DFT results

Crystal & Symmetry & Functional & Formation enthalpy [eV per atom] \\
\hline
LuO$_{5}$ScSi & C2/c, no. 15 & r²SCAN & -3.6 \\
CuAlOSe & P4/nmm & HSE & -1.2 \\